Computed values

DFT-r2SCAN predicts that Ruddlesden-Popper Sr3Mn2O7 has a ρ of 5.59 g/cm^3, an energy relative to the most stable decomposition products of 13 meV atom⁻¹ and a cohesive energy of 5.35 eV per atom.

DFT-r2SCAN gives B2 LuZn (space group Pm-3m) a net magnetic moment μ of 0.00 Bohr magnetons per atom.